PBEsol+DMFT gives Hf3Zr6Ti3Fe2Se4 (P31m) (at 1.5 GPa) a largest lasting moment of a d shell in the paramagnet of 0.263 μB, a largest instantaneous moment of a d shell of 1.775 μB and a mass enhancement of the quasiparticles of 1.162.